Computed values

[HSE06] CHf2Tl MAX phase (remark: doubtful: it includes the strain energy of another functional's geometry): formation energy from the elements = -0.77 eV/atom
[r²SCAN] tetragonal ordered Hf0.5Ti0.5Pd3 (P4/mmm, no. 123): formation energy from the elements = -0.77 eV/atom
[HSE06] tetragonal As2CdRb2Sr (P-4m2, no. 115): formation energy from the elements = -0.70 eV/atom
[r²SCAN+rVV10] NiV2Se6 (C2/m): formation energy from the elements = -0.61 eV/atom
[MACE-MPA-0 (machine-learned potential)] tetragonal Co3Ga2 (P4/mmm, no. 123): formation energy from the elements = -0.20 eV/atom
[PBEsol] orthorhombic As2BIn2N (Imm2, no. 44): formation energy from the elements = 0.04 eV/atom
[PET-OMat-S (machine-learned potential)] FeAg3 (Pm-3m) (remark: not the ground state): formation energy from the elements = 0.34 eV/atom
[LDA] In2CaF4 (I4/mmm): formation energy from the elements = -2.82 eV/atom
[PBEsol] tetragonal CoGaSm (P4/nmm, no. 129): formation energy from the elements = -0.37 eV/atom
[WC] tetragonal MgO4W (I4_1/a, no. 88): formation energy from the elements = -2.36 eV/atom; vs experimental value: MgO4W (P2/c): formation enthalpy -1517 kJ/mol, or -2.6206 eV/atom (298 K)
[PBEsol] tetragonal Cs2F2I4Mn (I4/mmm, no. 139): formation energy from the elements = -1.58 eV/atom
[PET-OMat-S (machine-learned potential)] trigonal CoNi2PtSi5 (P3m1, no. 156): formation energy from the elements = -0.37 eV/atom
[HSE06] trigonal S2Sn3Te4 (P3m1, no. 156) (remark: doubtful: it includes the strain energy of another functional's geometry): formation energy from the elements = -0.13 eV/atom
[SevenNet-l3i5+D3(BJ) (machine-learned potential)] orthorhombic Br2LiO4Sb3 (Amm2, no. 38): formation energy from the elements = -1.44 eV/atom
[SevenNet-l3i5 (machine-learned potential)] Al2CuAgO4 (P-6m2): formation energy from the elements = -2.02 eV/atom
[SevenNet-l3i5 (machine-learned potential)] trigonal Ir7Ti5 (P-3m1, no. 164): formation energy from the elements = -0.58 eV/atom
[r²SCAN] monoclinic F6FeGaIn (C2, no. 5): formation energy from the elements = -2.46 eV/atom
[PBEsol] monoclinic Ag7Co3 (C2/m, no. 12): formation energy from the elements = 0.19 eV/atom
[PBEsol] Pt6Mn5Ru (C2/m) (remark: not the ground state): formation energy from the elements = -0.11 eV/atom
[HSE06] monoclinic CaP4Sc2Ti (P2/m, no. 10) (remark: doubtful: it includes the strain energy of another functional's geometry): formation energy from the elements = -1.34 eV/atom
[r²SCAN] rhombohedral BaCu2Ni (R-3m, no. 166): formation energy from the elements = 0.01 eV/atom
[WC] trigonal F6MnSr (P312, no. 149): formation energy from the elements = -2.95 eV/atom
[HSE06] hexagonal C2SiTi6 (P-6, no. 174) (remark: doubtful: it includes the strain energy of another functional's geometry): formation energy from the elements = -0.57 eV/atom
[BEEF-vdW] tetragonal Ge4InNi3Y2 (P-4m2, no. 115) (remark: doubtful: it includes the strain energy of another functional's geometry): formation energy from the elements = -0.53 eV/atom
[MACE-MPA-0+D3(BJ) (machine-learned potential)] Mg3Nb2O8 (C2/m): formation energy from the elements = -2.84 eV/atom
[OFR2] monoclinic AgCuSnTe3 (P2_1/m, no. 11): formation energy from the elements = -0.09 eV/atom
[r²SCAN] orthorhombic Al2Co4CuRh (Cmmm, no. 65) (remark: doubtful: it includes the strain energy of another functional's geometry): formation energy from the elements = -0.17 eV/atom
[PBEsol] ZnPbSn2O6 (R3): formation energy from the elements = -1.49 eV/atom
[r²SCAN+rVV10] tetragonal CaO6SnTi2 (P4mm, no. 99): formation energy from the elements = -2.97 eV/atom
[SevenNet-l3i5 (machine-learned potential)] cubic PuRh3 (Pm-3m, no. 221): formation energy from the elements = -0.19 eV/atom; vs experimental value: formation enthalpy -198 kJ/mol (298 K, Knudsen effusion mass spectrometry)
[r²SCAN+D4] C14H4Te12 (P21) (remark: doubtful: it includes the strain energy of another functional's geometry): formation energy from the elements = 0.63 eV/atom
[PBEsol] monoclinic LaNbO6Pb2 (C2/m, no. 12): formation energy from the elements = -2.28 eV/atom